Calculated properties

Within r2SCAN+U, Ti2SnRu3O12 (I41md) is found to have a shear modulus of 103 GPa and a Young's modulus of 271 GPa.

Within r²SCAN, Ti3Ta3Mn6Ge5Si (P-62m) is found to have a shear modulus of 90 GPa and a Young's modulus of 223 GPa.

the cobalt silicide CoSi (P21/c) was studied in r²SCAN, where its shear modulus equals 134 GPa and its Young's modulus equals 339 GPa.

Cu2InAlSe2S2 (P1) was studied in r²SCAN, where its shear modulus equals 29 GPa and its Young's modulus equals 77 GPa.

the tungsten rhenium osmium carbide WRe4OsC3 (P-6m2) was studied in r²SCAN, where its shear modulus equals 279 GPa and its Young's modulus equals 686 GPa.

Within r2SCAN+U, the iron chromium vanadium oxide Fe2CrVO6 (R3) is found to have a shear modulus of 92 GPa and a Young's modulus of 241 GPa.

the strontium nickel arsenide SrNi2As2 (I4/mmm) was studied in r²SCAN, where its shear modulus equals 33 GPa and its Young's modulus equals 84 GPa.

the copper aluminum fluoride Cu5Al3F24 (P2/m) was studied in r2SCAN+U, where its shear modulus equals 48 GPa and its Young's modulus equals 118 GPa.

Sc2Ir5SiB2 (P4/mbm) was studied in r²SCAN, where its shear modulus equals 136 GPa and its Young's modulus equals 349 GPa.

Within r2SCAN+U, CaNiSi2O6 clinopyroxene is found to have a shear modulus of 70 GPa and a Young's modulus of 176 GPa.

Within r²SCAN, the scandium vanadium nitride ScVN2 (P63/mmc) is found to have a shear modulus of 197 GPa and a Young's modulus of 477 GPa.

Within r²SCAN, the manganese nickel silicide Mn5NiSi6 (P3) is found to have a shear modulus of 105 GPa and a Young's modulus of 267 GPa.

Within r2SCAN+U, CoRh2O4 (Fd-3m) is found to have a shear modulus of 61 GPa and a Young's modulus of 167 GPa.

Ba3Fe3CrW3O18 (P3) was studied in r2SCAN+U, where its shear modulus equals 54 GPa and its Young's modulus equals 141 GPa.

Within r²SCAN, intermetallic Mn3Pt (P-4m2) is found to have a shear modulus of 62 GPa and a Young's modulus of 158 GPa.

the cobalt platinum boride Co7Pt2B (Cmcm) was studied in r²SCAN, where its shear modulus equals 80 GPa and its Young's modulus equals 212 GPa.